compound	space group	system	method	result
ordered Sr0.5Ca0.5Ti0.5Zr0.5O3	F-43m	on the lattice of SrCaHfZrO6	HSE06 hybrid DFT	computed E_gap 3.73 eV
ordered Ge0.5Si0.5C	P-6m2	-	PBEsol+D3(BJ)-ATM	static dielectric constant 21.1